Compound, Space group, Case, Theory, Remark, Result
Zn5Cd3Te8, R3m, "neutral Cd on the Zn site (Cd_{Zn}) (site 5 of 5), 48-site supercell", r²SCAN, -, calculated max. energy gap near E_F 1.273 eV; calculated occupied-unoccupied gap 1.273 eV
CdSr2AsSb, Cmc2_1, "Si incorporated on the Sb sublattice (Si_{Sb}), 1 out of 6", PBEsol, doubtful, substitution energy E_sub 1.83 eV